{"compound": "TmCrS3", "space_group": "P6322", "system": "transition: Néel", "method": "r2SCAN fit to orders", "mean-field Néel temperature by the fit to orders [K]": 341, "Curie-Weiss temperature by the fit to orders [K]": -381, "magnon bandwidth by the fit to orders [meV]": 57, "magnon speed by the fit to orders [km/s]": 25.3}